Calculated properties

α-cristobalite SiO2(101) with 4.9 single silanols per nm², Ti atom (in C3H11HfO6Ti; bonded to 4 O) of the adsorbed product of the step Hf-O-H* + Ti(OMe)4 → Hf-O-Ti(OMe)3* + MeOH (earlier: HfCl4 binds at O-H and loses Cl as HCl, then H2O replaces the grafted group's Cl with OH, releasing HCl (three times)), coverage 0.61 per nm²
functional: r²SCAN on r²SCAN+rVV10 geometries
remark: the product may have lower forms
Bader charge on Ti in the ground state: 2.22 e
QTAIM charge of Ti in the presence of the core hole, including the hole's charge: 2.02 e
core-hole-induced increase in the adsorbate's Bader electron count (overestimates CT): 0.12